Calculated properties

When monoclinic CdNiCl4 (C2/m, no. 12) is calculated with LDA, the atomic volume is 20.1 A^3/atom.
We ran MACE-MPA-0+D3(BJ) (machine-learned potential) on orthorhombic In4GaSbAs4 (Imm2, no. 44) and found that its atomic volume is 28.6 A^3/atom.
When MnVO4 (Cmcm) is calculated with LDA, the atomic volume is 10.4 A^3/atom.
We ran LDA on monoclinic GeCSi10 (Cm, no. 8) and found that its atomic volume is 18.0 A^3/atom.